DFT results

## Sr₄Te₃ in R3̄m
rev-vdW-DF2 results
total magnetic moment per atom: 0.00 Bohr magnetons per atom

## SnNi₂Ho₂ in P4/mbm
DFT (r2SCAN) results
remark: 4f moments left out
total magnetic moment per atom: 0.00 Bohr magnetons per atom

## La3TlO in Pm-3m
DFT (r2SCAN) results
total magnetic moment per atom: 0.00 Bohr magnetons per atom

## CuBa₂S₃ in Immm
DFT (r2SCAN) results
total magnetic moment per atom: 0.00 Bohr magnetons per atom

## WTi₂Ge₂ in P4/mbm
DFT (r2SCAN) results
total magnetic moment per atom: 0.00 Bohr magnetons per atom

## DyTl₂Cl₅ in Pnma
r2SCAN+rVV10 results
remark: 4f moments left out
total magnetic moment per atom: 0.00 Bohr magnetons per atom

## Nb₃ZnS₆ in P6₃22
DFT (r2SCAN) results
total magnetic moment per atom: 0.00 Bohr magnetons per atom

## zinc(II) selenide in Fm3̄m
DFT (r2SCAN) results
total magnetic moment per atom: 0.00 Bohr magnetons per atom

## monoclinic NaSbS2 in C2/c
r2SCAN+rVV10 results
total magnetic moment per atom: 0.00 Bohr magnetons per atom

## Sn₂Hg₂Sr in C2/m
r2SCAN+rVV10 results
total magnetic moment per atom: 0.00 Bohr magnetons per atom

## Nb₂HfScC₄ in R3̄m
DFT (r2SCAN) results
total magnetic moment per atom: 0.00 Bohr magnetons per atom

## InPt₇Sb₂ in I4/mmm
r2SCAN+rVV10 results
total magnetic moment per atom: 0.00 Bohr magnetons per atom

## Cu₃Ca₂Si₅ in Pm
DFT (r2SCAN) results
total magnetic moment per atom: 0.00 Bohr magnetons per atom

## BeCdGe2P4 in I-4
DFT (r2SCAN) results
total magnetic moment per atom: 0.00 Bohr magnetons per atom

## calcium metaniobate in Pc
r2SCAN+U results
total magnetic moment per atom: 0.00 Bohr magnetons per atom

## Er₄LiGe₄ in Pnma
DFT (r2SCAN) results
remark: 4f moments left out
total magnetic moment per atom: 0.00 Bohr magnetons per atom

## CaPt3Ge in P4/nmm
r2SCAN+rVV10 results
total magnetic moment per atom: 0.00 Bohr magnetons per atom

## SrMn3Al9 in C2/m
DFT (r2SCAN) results
total magnetic moment per atom: 0.00 Bohr magnetons per atom

## pyrochlore yttrium digermanate
DFT (r2SCAN) results
total magnetic moment per atom: 0.00 Bohr magnetons per atom

## barium niobium gallium silicate in P321
r2SCANh results
total magnetic moment per atom: 0.00 Bohr magnetons per atom

## laitakarite (Bi₄Se₃) in R3̄m
r2SCAN+rVV10 results
total magnetic moment per atom: 0.00 Bohr magnetons per atom

## cubic double perovskite barium magnesium tungstate
r2SCAN+rVV10 results
total magnetic moment per atom: 0.00 Bohr magnetons per atom

## Sc₅Ge₂Te₂ in Cmce
DFT-PBEsol results
total magnetic moment per atom: 0.00 Bohr magnetons per atom

## scheelite-type RbTcO4 in I41/a
DFT (r2SCAN) results
total magnetic moment per atom: 0.00 Bohr magnetons per atom